Computed values

At the HSE level, a C dangling bond (backed by three Si, a C adatom over a second-layer C) with N in place of the C near the interface of SiO2 on the polar faces of 4H-SiC (0.4 Å into the amorphous SiO2 from interface 1, the Si face, (0001), of 4H-SiC against SiO2) (remark: one site in one model; includes a wider rearrangement of the stack; not checked against measurements) shows a passivation reaction energy (negative if exothermic) exchanging atoms with N2 molecules and graphite (Fermi level at mid-gap of 4H-SiC) of -0.45 eV.
According to r²SCAN, a C dangling bond (backed by three Si) with N in place of the C near the interface of Al2O3 on 4H-SiC(0001) (1.1 Å into the 4H-SiC from interface 2, the C face, (000-1), of 4H-SiC against Al2O3) (remark: one site in one model; not checked against measurements) has a passivation reaction energy (negative if exothermic) exchanging atoms with N2 molecules and graphite (Fermi level at mid-gap of 4H-SiC) of -2.94 eV.